Calculations on the surface reaction SiCl₂_ads → SiCl_ads + Cl_ads on Mo(110) with 14.3 × 10¹⁴ cm⁻² of preadsorbed Si (periodic surface cell of 1.12 square nanometres) with r²SCAN+rVV10//rev-vdW-DF2 (remark: not checked against measurements; the surface itself rearranges; the layer rearranges into a higher form than its reference, and a lower one may exist) yield a surface reaction energy ΔE, each adsorbate in its own cell of -0.36 eV.